DFT-PBEsol predicts that substitutional tantalum on the titanium site (TaTi) (site 1 of 2) in monoclinic Co3Ti (C2/m, No. 12) (1-in-9 replacement) has a D(E) averaged from about 0.4 eV below to about 0.4 eV above E_F of 1.269 states/eV per atom, a spin polarization ratio near the Fermi energy of -45.15 %, a total spin magnetic moment of the cell of 23.29 Bohr magnetons and a largest atomic spin magnetic moment of 1.089 Bohr magnetons. DFT-r2SCAN gives substitutional nitrogen on the oxygen site (NO) (next to 2 W) in orthorhombic TiWO4 (Pmc21, No. 26) (1-in-16 replacement) an energy of substitution of 1.48 eV. DFT-r2SCAN gives a neutral Ni-on-Pt antisite (8-fold site) in Pt2Ni3Sn4 (P3m1) (36-atom cell) a mean radial displacement of the defect's first coordination shell (positive outward) of -0.071 angstrom and a largest displacement of a host atom of 0.079 angstrom. DFT-r2SCAN predicts that a (11-20) slab of hexagonal aluminum diboride (P6/mmm, No. 191) (t_film = 7.5 Å) has a ⟨d_NN⟩ of 1.903 angstrom, a separation of the film's two opposite outermost atomic planes of 6.380 angstrom and a min. internuclear distance of 1.646 angstrom. mTASK gives the (010) surface of GdNbO4 (P2/c) (10.9 Å film) a magnetic moment per atom of 1.17 μB per atom. r2SCAN+rVV10 predicts that a (010) slab of monoclinic Al3CoTi4 (Cm, No. 8) (t_film = 7.5 Å) has an E_vac − E_F of 3.74 eV. DFT-PBEsol predicts that substitutional calcium on the barium site (CaBa) (16-fold site) in hexagonal Al6Ba5 (P-6m2, No. 187) (1-in-15 replacement) has a D(E) averaged from about 0.4 eV below to about 0.4 eV above E_F of 0.681 states/eV per atom. DFT-PBEsol gives monoclinic Pb8Pd7 (P2/m, No. 10) an E_f of -0.23 eV per atom.